Simulation summary

TaN(100) (cubic, clean, distorted), surface Ta atom (bonded to 5 N, and to I of the adsorbate; 0.6 Å below the adsorbate-free surface's top heavy atom; one of 2 alike) beside intact adsorbed SiH2I2, θ = 0.65 nm⁻² | r2SCAN on r2SCAN+rVV10 geometries (remark: the thin slab distorts; the surface is metastable, as it has a lower form; at best metastable, as a reacted form is lower) | Bader charge on Ta in the ground state: 1.71 e | Bader charge on Ta in the core-hole state, including the charge of the hole: 1.19 e | highest minus lowest initial-state Ta 4f7/2 core-level shift (CLS) among like atoms: 0.10 eV
MoC (molybdenum monocarbide) (space group P-6m2), migration of the Ta interstitial | DFT-r2SCAN | Bader charge on Ta at the saddle point: 1.31 e | magnetic moment of Ta at the transition state: 0 μB | V_rel (saddle point): 26.3 Å3 | minimum Ta-C distance at the transition state: 1.90 Å | minimum Ta-Mo distance at the transition state: 2.24 Å
ordered Hf0.5Zr0.5O2 (space group Pc), vacancy–Ta defect pair (V_O–Ta_Hf), polar orthorhombic phase, Hf and Zr in alternate (001) planes, charge -3, on the O site with 2 Zr at 2.04 to 2.16 Å and 1 Hf at 2.13 Å, atom: Ta with 5 O at 2.07 to 2.49 Å and 1 Zr at 2.79 Å, part of the defect | DFT-r2SCAN | ground-state Bader charge of Ta: 1.07 e
TiSi2 (titanium disilicide) (space group Fddd), one extra Ta atom, kick-out configuration on an Ti site | DFT-r2SCAN | Bader charge on Ta: 0.90 e | local magnetic moment on Ta: 0 μB | Ω_rel: 23.8 Å3 | closest Ta-Si contact: 2.57 Å | closest Ta-Ti contact: 3.18 Å
bare Ta(110), surface Ta atom (bonded to H and 10 Ta, and to Si of the adsorbate; 0.1 Å above the adsorbate-free surface's top heavy atom) beside the adsorbed product of the step SiH4 → SiH3* + H*, coverage 0.81 per nm² | r2SCAN on r2SCAN+rVV10 geometries (remark: the product may have lower forms) | Bader charge on Ta in the ground state: 0.19 e | Bader charge on Ta in the core-hole state, including the charge of the hole: -0.56 e